First-principles data

## DB_In (back bonds to 2 P + 1 O) near the Al2O3/InP interface on the In-terminated (001) face of InP, d = 0.4 Å into InP, measured from interface 1 (Al2O3 on the upper, cation-terminated (001) face of InP)
HSE06 results
remark: one site in one model; one charge is only metastable; this method failed its lab check on Si and SiC
transition level above valence band of InP (0/-1): 1.44 eV